DFT results

Within CCSD(T)//PBE0-D3(BJ), the gas-phase reaction Mo(CH2CHCH2)Cp(CO)2 → Mo(CH2CHCH2)Cp(CO) + CO (remark: the same calculation in ωB97M-V missed its lab check; a ground state's spin is unsure) is found to have an enthalpy change for the reaction at 298 K of 197.8 kJ/mol.
InF$_{3}$ + AlI$_{3}$ → InF$_{2}$I + AlFI$_{2}$ (gas-phase ligand exchange) was studied in CCSD(T)//ωB97X-D3(BJ) (remark: not checked against measurements), where its molar reaction enthalpy Δ$_{r}$H at T = 298 K equals -131.1 kJ/mol.
MoOCl$_{4}$ + H$_{2}$O → Mo(OH)$_{2}$Cl$_{4}$ (addition, gas phase) was studied in PBE0-D3(BJ)//ωB97X-D3(BJ) (remark: not checked against measurements), where its molar reaction enthalpy Δ$_{r}$H at T = 298 K equals 50.9 kJ/mol.
Within ωB97M(2)//PBE0-D3(BJ), the gas-phase reaction ZrMe4 + NH3 → ZrMe3(NH2) + CH4 (remark: not checked against measurements) is found to have a ΔH(298 K) of reaction of -118.1 kJ/mol.
Within r²SCAN-D4//ωB97X-D3(BJ), the gas-phase silylation Rh(hfac)(CO)2 + Si2H6 → Rh(SiH3)(CO)2 + SiH3OC(CF3)(CHC(CF3)(O)) (hfac: hexafluoroacetylacetonate) (remark: not checked against measurements) is found to have a molar reaction enthalpy Δ$_{r}$H at T = 298 K of 81.6 kJ/mol.
Within PBE0-D3(BJ)//ωB97X-D3(BJ), the gas-phase formation of Ga(C$_{2}$H$_{5}$)$_{2}$(SiH$_{3}$) and SiH$_{3}$CH$_{2}$CH$_{3}$ from Ga(C$_{2}$H$_{5}$)$_{3}$ and Si$_{2}$H$_{6}$ by silylation (remark: not checked against measurements) is found to have a molar reaction enthalpy Δ$_{r}$H at T = 298 K of -27.5 kJ/mol.
the gas-phase reaction HfCl4 + Si(OH)(NH2)3 → Hf(OSi(NH2)3)Cl3 + HCl (second reactant: a molecular model of a silanol on nitride; surface modeled: silicon nitride) was studied in PBE0-D3(BJ)//ωB97X-D3(BJ) (remark: not checked against measurements; the new group bends back onto the metal, which a surface may not allow), where its molar reaction enthalpy Δ$_{r}$H at T = 298 K equals -43.3 kJ/mol.
Within r²SCAN-D4//ωB97X-D3(BJ), the gas-phase reaction HfCpCl3 + Si(OCH3)(OSiH3)3 → Hf(OSi(OSiH3)3)CpCl2 + CH3Cl (second reactant: a molecular model of a methoxy group; surface modeled: silica) (remark: not checked against measurements) is found to have a molar reaction enthalpy Δ$_{r}$H at T = 298 K of -28.8 kJ/mol.